Calculated properties

layered hexagonal phase of Al0.67Sc0.33N with an yttrium cation fraction of 8.33%, constrained to stay flat, εxx = εyy = +1% referred to the wurtzite phase's (0001) plane, one SQS realization, Al28Sc16Y4N48 by r2SCAN+rVV10 => effective coordination number of N 3.8, mean bond distance of N to its bonded neighbours 1.965 Å
TaN (tantalum nitride) (space group P-6m2), Al randomly substituted for Ta, 12% of Ta sites, equivalent to 5.9 per 100 total lattice sites, no thermal vibrations, isotropic average by LDA + Kubo-Greenwood on PBEsol geometries (remark: not checked against measurements; unreliable and perhaps mostly an artifact, as the method gives even the perfect crystal a sizable resistivity; the host has few or slow carriers, so it may be off severalfold) => residual resistivity ρ0 407 μΩ cm, residual resistivity per unit defect concentration 69 μΩ cm per % of sites
gaseous YCl3(NCMe), name: (acetonitrile)trichloroyttrium by ωB97M-V//ωB97X-D3(BJ) => C-centred 2p character of the orbital holding the additional electron in the structurally relaxed anion 36 %, N-centred 2p character of the orbital holding the additional electron in the structurally relaxed anion 33 %, C-centred 2s character of the orbital holding the additional electron in the structurally relaxed anion 11 %, Y-centred 4d character of the orbital holding the additional electron in the structurally relaxed anion 6 %, H-centred 1s character of the orbital holding the additional electron in the structurally relaxed anion 4 %, share of the attached electron's orbital in the relaxed anion not accounted for by the isolated atoms' occupied shells 8 %
gas-phase dissociative ionization e⁻ + MoF5(SMe) → MoF5⁺ + SMe + 2 e⁻ by r2SCAN-D4//ωB97X-D3(BJ) (remark: not checked against measurements) => thermochemical reaction threshold ΔE(0 K) 11.41 eV
α-quartz SiO2 (space group P3221), interstitial Ag, net spin 1 μB at charge 0 and 0 μB at charge -1, in a metastable form at charge 0 by HISS (remark: one charge is never the lowest (negative U); such barriers missed their lab check, and real ones can be far lower) => classical e⁻ capture barrier (CCD curve crossing, q_initial = 0) 1.68 eV, Marcus activation energy for electron capture by the defect in charge state 0 1.88 eV, Marcus barrier for hole capture in charge state -1 2.43 eV
adsorbed MoO2Cl2 on clean NiAl(110), molecularly adsorbed at 1.08 per nm² by r2SCAN+rVV10 (remark: this method missed its lab check) => binding energy to the surface (negative if bound) -2.68 eV
the gas-phase dissociative electron attachment e⁻ + IrMeF2 → IrF2 + CH3⁻ by ωB97M-V//ωB97X-D3(BJ) (remark: not checked against measurements) => thermochemical reaction threshold ΔE(0 K) 2.30 eV
clean (100) surface of TiN, reaction MoO2Cl2 → MoO2Cl2* (between the inhibitors) at a full inhibitor layer of acetylacetone (enol) (bound by Hacac → C5H7O2* + ½ H2; 3.4 per nm²), less one molecule per cell,, cell footprint 1.78 nm² by r2SCAN+rVV10 (remark: not checked against measurements) => ΔE_rxn (separated reactants → adsorbed products) -4.34 eV